DFT results

Task: estimate the GGA-PBEsol result for Hg1 Pb1 S1 Se1 in Pmm2.
Answer: formation energy -0.21 eV atom⁻¹

Q: What does GGA-PBEsol give for As2O3 in Pccn?
A: The formation energy is -1.15 eV atom⁻¹.
As measured, As2O3 (phase not stated) has a formation enthalpy of -654.82 kJ/mol (298 K).

Q: What does GGA-PBE give for Cd1 Ga4 O8 Zn1 in F-43m (remark: doubtful: it includes the strain energy of another functional's geometry)?
A: The formation energy is -1.68 eV atom⁻¹.

Q: What does MACE-MPA-0+D3(BJ) (machine-learned potential) give for In2 N5 Sc2 Y1 in R-3m?
A: The formation energy is -1.14 eV atom⁻¹.